SrRuCdH6 [R3m] / HSE06 / lowest q = 0 optical phonon frequency ν_opt (minus sign if imaginary): 99.04 1/cm
TiNi2Ga [P4/mmm] / PBEsol / Debye temperature from elastic constants: 378.8 K
BaNb2F6 [P-31m] / PBEsol (remark: doubtful: the gap is so narrow that the bands may be inverted) / CBM effective mass: 0.15 m_0
In3SnGe2Sb3 [R3] / SevenNet-l3i5 (machine-learned potential) / vt (polycrystal): 1.345 km/s / Debye temperature from elastic constants: 147.3 K
ordered SnCd2Se0.5Te2.5 [P3m1] / r2SCAN / second-order elastic constant C44: 25.63 GPa / Hill-averaged Poisson ratio: 0.305 / polycrystalline longitudinal elastic wave velocity vl: 3.493 km/s / vt (polycrystal): 1.850 km/s / Debye temperature from elastic constants: 201.5 K
ordered Sr2Si0.5Ge0.5O4 [F222] / PET-OMat-S (machine-learned potential) (remark: without LO-TO splitting) / maximum zone-center phonon frequency (no LO-TO splitting): 845 1/cm
Cs2CaCd2Se4 [C2/m], -1% (010) biaxial strain / r2SCAN / maximum first-shell bond length around cadmium: 2.771 Å / strain along the (010) plane normal: 0.633 %
HfZrSnTe6 [P312] / r2SCAN+D3(BJ) / theoretical density: 6.725 g/cc / average nearest-neighbor distance ⟨dNN⟩: 2.896 Å / unit-cell parameter a: 7.035 Å / lattice parameter c: 6.648 Å / average distance from the Te site to its 3 nearest neighbors: 2.927 Å
Al4PAs3 [Pm] / r2SCAN+D3(BJ) / calculated smallest valence-to-conduction band gap at the same k-point: 2.082 eV
TiSSe [P21/m] / rVV10 / cell volume per atom: 21.1 Å3/atom
Zr2In [I4/mmm] / HSE06 (remark: without LO-TO splitting) / maximum zone-center phonon frequency (no LO-TO splitting): 171 1/cm
Fe4TiSi3 [P4/mmm] / HSE06 / calculated smallest valence-to-conduction band gap at the same k-point: 1.125 eV / Hill-averaged shear modulus GH: 185.0 GPa / aggregate Young's modulus Y (VRH): 454.3 GPa / second-order elastic constant C11: 521.1 GPa / second-order elastic constant C12: 167.7 GPa / second-order elastic constant C13: 142.6 GPa